DFT results

At the r2SCANh level, Sr2In3GaO8 (space group No. 166) shows an E_mix (ref. SrIn2O4 and SrGa2O4, both Fd-3m) of 7.484 meV atom⁻¹. At the r2SCANh level, Sr2InGa3O8 (space group No. 166) shows an E_mix (ref. SrIn2O4 and SrGa2O4, both Fd-3m) of 5.030 meV atom⁻¹.